ZrYSb (space group I4/mmm) / DFT (r2SCAN) / theoretical bandgap: 0.0 eV
diarsenic pentasulfide (As2S5) (space group Fdd2) / G0W0 with spin-orbit coupling / theoretical bandgap: 3.5 eV [experimental value: As2S5 (amorphous): optical gap 2.2 eV (optical absorption edge)]